DFT results

Calculations on Cr solute atom at the [1-10]-axis Σ3 symmetric tilt CSL boundary on the (111) plane of bcc Mo (one solute atom per 0.69 nm²) with DFT (PBEsol) (remark: only its sign in r2SCAN was checked against measurements) yield a Rice-Wang change in the work of separation per solute atom (negative if embrittling) (solute at its most stable site on either fracture surface) of 0.87 eV. Calculations on Ar at the Σ13 (320)[001] symmetric tilt grain boundary in fcc Cu (one solute atom per 0.69 nm²) with DFT (PBEsol) (remark: only its sign in r2SCAN was checked against measurements) yield a Rice-Wang change in the work of separation per solute atom (negative if embrittling) (solute left where the cleavage finds it) of -4.06 eV.